Simulation summary

According to PBEsol, hexagonal Zr$_2$TlC [#194] has a resistivity at 300 K of 13.7 μΩ cm.
As measured, Ta5Ge3 (I4/mcm) has a resistivity of 159.9 μΩ cm (α, 298 K). At the r2SCAN level, tetragonal Ta$_5$Ge$_3$ [#140] shows a resistivity at 300 K of 32.4 μΩ cm.
According to PBEsol, monoclinic Sc$_2$WC$_2$ [#12] has a resistivity at 300 K of 37.2 μΩ cm.
At the r2SCAN level, rhombohedral HfNbC$_2$ [#166] shows a resistivity at 300 K of 21.6 μΩ cm.
According to r2SCAN, TbNiGe [Pnma] has a resistivity at 300 K of 47.4 μΩ cm.
At the r2SCAN level, monoclinic Sm$_2$AlGe$_6$ [#12] shows a resistivity at 300 K of 42.1 μΩ cm.
At the r2SCAN level, cubic Sc$_2$IrGa [#225] shows a resistivity at 300 K of 28.5 μΩ cm.
According to PBEsol, tetragonal Nb$_5$Se$_4$ [#87] has a resistivity at 300 K of 79.6 μΩ cm.